Computed values

- monoclinic HfO2 (space group P2_1/c), complex of W substituting for Hf and S substituting for O, charge -1, spin 3/2, on the O site with 3 Hf at a mean 2.08 Å, about C1 symmetry, nucleus: O with 2 Hf at 1.99 to 2.11 Å and 1 W at 2.02 Å, 2.02 Å from the atom with the most spin: HSE06 ¹⁷O isotropic hyperfine coupling constant 0.31 MHz, electron–nuclear dipolar coupling constant T for ¹⁷O (A∥ = A_iso + 2T) 2.07 MHz, e²qQ/h for ¹⁷O -1.52 MHz, EFG asymmetry parameter η 0.53, spin density integrated over the atom's Voronoi cell 0.119 electrons, Np↑ − Np↓ in the atom's PAW sphere 0.026 electrons